tetragonal silicon(IV) sulfide, neutral Si interstitial, 30-atom supercell, Si-rich conditions | DFT-PBE | formation enthalpy: 3.06 eV
PbSnSTe in R3m, neutral Sn vacancy, 28-atom cell, from the pure elements | DFT-PBEsol (remark: doubtful) | formation enthalpy: 0.91 eV
3R-moly disulfide, neutral vacant S site (site 1 of 2), Mo-rich chemical potentials, 36 atoms per supercell, biaxial ε∥ = +1.5% in (0001) | PBE+D3(BJ) | formation enthalpy: 1.84 eV
rhombohedral C1 Hf1 N1 Zr1 in R3m, No. 160, neutral vacant Hf site, vs. pure elements, 28 atoms/cell | DFT-PBE (remark: doubtful: it includes the strain energy of another functional's geometry) | formation enthalpy: 5.64 eV
monoclinic As1 In3 P1 Sb1 in Pm, No. 6, neutral antisite As on the In sublattice (site 1 of 6), vs. pure elements, 24 atoms/cell | PET-OMAD-S (machine-learned potential) | formation enthalpy: 1.17 eV
hexagonal Ga2 Y1 in P6/mmm, No. 191, neutral vacant Y site, 24-atom supercell, Ga-rich conditions | DFT-r2SCAN | formation enthalpy: 1.81 eV
cubic dipotassium hexachlorotungstate (K2WCl6) in Fm-3m, No. 225, neutral vacant K site, vs. pure elements, 36 atoms/cell | MACE-MPA-0 (machine-learned potential) | formation enthalpy: 2.85 eV
rhombohedral Ge1 Sb2 Se2 Te2 in R-3m, No. 166, neutral antisite Se on the Te sublattice, vs. pure elements, 28 atoms/cell | SevenNet-l3i5 (machine-learned potential) | formation enthalpy: -0.12 eV
hexagonal Ca1 Ga2 Ge1 Te1 in P6_3mc, No. 186, neutral interstitial O, vs. pure elements, 30 atoms/cell | MACE-MPA-0 (machine-learned potential) | formation enthalpy: -4.08 eV
trigonal As3 In4 P1 in P3m1, No. 156, neutral antisite In on the As sublattice (site 1 of 3), vs. pure elements, 32 atoms/cell | MACE-MPA-0 (machine-learned potential) | formation enthalpy: 1.49 eV
TeSe5 in P1, neutral H interstitial, 36-atom cell, Te-rich | MACE-MPA-0+D3(BJ) (machine-learned potential) (remark: doubtful: it relaxed to a cell whose proportions differ from the given one's by over 8%) | formation enthalpy: 0.09 eV
rhombohedral scandium trichloride (ScCl3) in R-3, No. 148, neutral vacant Sc site, Cl-rich chemical potentials, 32 atoms per supercell, biaxial ε∥ = +1.5% in (0001) | MACE-MPA-0+D3(BJ) (machine-learned potential) | formation enthalpy: 0.60 eV
trigonal tungsten mononitride (WN) in P3m1, No. 156, neutral interstitial B, W-rich chemical potentials, 36 atoms per supercell, biaxial ε∥ = +1% in (0001) | rev-vdW-DF2 (remark: doubtful: it includes the strain energy of another functional's geometry) | formation enthalpy: 3.54 eV
hexagonal Mo1 Se4 W1 in P-6m2, No. 187, neutral vacant W site, vs. pure elements, 24 atoms/cell | PET-OMat-S (machine-learned potential) (remark: doubtful: it includes the strain energy of another functional's geometry) | formation enthalpy: 4.11 eV
tetragonal As1 Li1 Mn1 in P4/nmm, No. 129, neutral interstitial C, vs. pure elements, 24 atoms/cell | DFT-PBE (remark: doubtful: it includes the strain energy of another functional's geometry) | formation enthalpy: 2.04 eV
aluminium (Al), neutral interstitial C, vs. pure elements, 36 atoms/cell | DFT-PBE (remark: doubtful: it includes the strain energy of another functional's geometry) | formation enthalpy: 1.52 eV
kotoite (Mg3B2O6), neutral vacant B site, vs. pure elements, 44 atoms/cell | DFT-PBE (remark: doubtful: it includes the strain energy of another functional's geometry) | formation enthalpy: 10.09 eV
cubic Mg3 O4 Zn1 in Pm-3m, No. 221, neutral interstitial H, vs. pure elements, 32 atoms/cell | SevenNet-l3i5+D3(BJ) (machine-learned potential) | formation enthalpy: 2.86 eV
triclinic Hg3 Se2 Te2 Zn1 in P1, No. 1, neutral vacant Zn site, vs. pure elements, 32 atoms/cell | AM05 (remark: doubtful: it includes the strain energy of another functional's geometry) | formation enthalpy: 1.97 eV
trigonal C1 Hf1 N2 Ti2 in P-3m1, No. 164, neutral vacant Hf site, vs. pure elements, 24 atoms/cell | PET-OMat-S (machine-learned potential) | formation enthalpy: 3.49 eV
trigonal C2 Ge1 Si1 in P3m1, No. 156, neutral Si interstitial, vs. pure elements, 36 atoms/cell | DFT-PBE (remark: doubtful: it includes the strain energy of another functional's geometry) | formation enthalpy: 10.20 eV
orthorhombic Cs3 F2 H1 in Immm, No. 71, neutral interstitial O, vs. pure elements, 30 atoms/cell | MACE-MPA-0 (machine-learned potential) | formation enthalpy: -3.92 eV
trigonal Mo1 N3 Ta1 W1 in P3m1, No. 156, neutral vacant Ta site, vs. pure elements, 24 atoms/cell | PET-OMat-S (machine-learned potential) | formation enthalpy: 0.60 eV
tetragonal Ge1 O8 Si1 Zn4 in I-4, No. 82, neutral antisite Ge on the Zn sublattice, vs. pure elements, 28 atoms/cell | DFT-PBEsol | formation enthalpy: 1.86 eV